First-principles data

PBE0-D3(BJ)//ωB97X-D3(BJ) run on gas-phase oxidative addition of CH₃CH₂I to Cu(acac) to give Cu(C₂H₅)(acac)I, acac: acetylacetonate (remark: the same calculation in ωB97M-V missed its lab check on activation energies; backside and radical paths weren't searched) finished: activation enthalpy at 298 K (from separated reactants, singlet path) = -40.3 kJ/mol